InCuHf4N2 (space group P-6m2)
functional: r²SCAN
field gradient Vzz (Cu): -9.58 ×10²¹ V/m²
field gradient's asymmetry (Cu): 0.00
quadrupole coupling size (Cu): 51.0 MHz
highest NQR line (Cu): 25.5 MHz
field gradient Vzz (In): -21.9 ×10²¹ V/m²
field gradient's asymmetry (In): 0.00

ThLaN2 (space group R-3m)
functional: r²SCAN
quadrupole coupling size (Th): 1479 MHz
highest NQR line (Th): 444 MHz
field gradient Vzz (N): 0.23 ×10²¹ V/m²
field gradient's asymmetry (N): 0.00
quadrupole coupling size (N): 0.116 MHz
highest NQR line (N): 0.087 MHz

GeNbTe4 (space group Cmc21)
functional: r2SCAN+rVV10
nearest neighbours (Ge–Te): 2.68 Å
nearest neighbours (Ge–Nb): 2.77 Å
nearest neighbours (Nb–Te): 2.85 Å

AlPt6Sr2B (space group R-3m)
functional: r²SCAN
states at the Fermi level: 0.32 per eV per atom

CuMgSi (space group Imm2)
functional: r²SCAN
states at the Fermi level per eV per atom of its element (Cu 3d): 0.058
states at the Fermi level per eV per atom of its element (Si 3p): 0.27

HgAg2SI2 (space group Cmc21)
functional: r2SCAN+rVV10
shear modulus: 5.5 GPa
Young's modulus: 15.6 GPa
Poisson ratio: 0.41
density: 6.34 g/cm³
hydrostatic bulk modulus: 29.6 GPa
universal anisotropy index: 1.5
measured: HgAg2SI2 (orthorhombic): density = 6.35 g/cm³ (X-ray density)

PtPd2La2 (space group Immm)
functional: r²SCAN
resistivity times mean free path along worst axis: 22.3 ×10⁻¹⁶ Ω m²

C26H28CdN4O8 (space group P-1)
functional: r2SCAN+rVV10
shear modulus: 7.7 GPa
Young's modulus: 20.6 GPa
Poisson ratio: 0.33
density: 1.69 g/cm³
hydrostatic bulk modulus: 18.6 GPa
universal anisotropy index: 3.4

AlTi6Ge (space group P-6m2)
functional: r²SCAN
wavelength (dip in reflectance): 670 nm
reflectance (dip in reflectance): 53 %

AlNa3P2 (space group Ibam)
functional: r²SCAN
gap slope with pressure: 34.5 meV/GPa
calculated gap slope with log volume: -0.98 eV
calculated least direct gap slope with log volume: -4.48 eV
hydrostatic bulk modulus: 28.4 GPa

AmCmZr2O7 (space group Imma)
functional: r²SCAN
nearest neighbours (Zr–O): 2.09 Å
nearest neighbours (Am–O): 2.30 Å
nearest neighbours (Cm–O): 2.32 Å

In6La5Sr (space group Immm)
functional: r²SCAN
unscreened plasma energy of free electrons: 3.09 eV
lowest plasmon: 11.54 eV
plasmonic quality −ε1/ε2 at 633 nm: 0.19
sunlight absorbed by an opaque piece: 40 %
daylight through a 10 nm film: 22 %
width of hyperbolic range: 0.00 eV

DySCl (space group P21/c)
functional: r²SCAN
electron density of states mass: 1.7 m_e
effective density of conduction states at 300 K: 5.5e+19 per cm³
distance to the next conduction band: 0.04 eV
hole mass: 0.91 m_e
hole density of states mass: 4.2 m_e
effective density of valence states at 300 K: 2.2e+20 per cm³

Li3AgBr4 (space group Pmn21)
functional: r2SCAN+rVV10
electron mass (along a): 0.39 m_e
electron mass (along c): 0.40 m_e
electron mass (along b): 0.44 m_e

K2RbCs3Cl6 (space group C2/m)
functional: HSE
calculated band gap: 6.32 eV

AlYS3 (space group R-3)
functional: HSE
calculated least direct gap: 3.19 eV
calculated band gap with spin-orbit coupling: 2.96 eV